First-principles data

## ordered Ba0.5Ca0.5AuZn (P-3m1)
PBEsol results
average DOS within approximately ±0.2 eV of the Fermi level: 0.602 states/eV per atom
Voigt–Reuss–Hill shear modulus: 15.00 GPa
E_VRH: 41.09 GPa
C11: 90.49 GPa
C12: 55.75 GPa
C13: 39.09 GPa

## NbVWZr (F-43m)
PBEsol results
average DOS within approximately ±0.2 eV of the Fermi level: 1.493 states/eV per atom
avg. Fermi velocity vF: 4.263 10⁵ m/s
Voigt–Reuss–Hill shear modulus: 40.84 GPa
E_VRH: 114.1 GPa
C11: 268.0 GPa
C12: 142.0 GPa

## Co4HfZrSi4 (Cmmm)
PBEsol results
average DOS within approximately ±0.2 eV of the Fermi level: 0.522 states/eV per atom
Voigt–Reuss–Hill shear modulus: 117.5 GPa
E_VRH: 295.6 GPa
Poisson's ratio (Hill): 0.258
longitudinal sound velocity vl (polycrystalline): 6.769 km/s
vt (polycrystal): 3.868 km/s

## TaSnSi2CGe3 (Cm)
mBEEF results
average DOS within approximately ±0.2 eV of the Fermi level: 0.302 states/eV per atom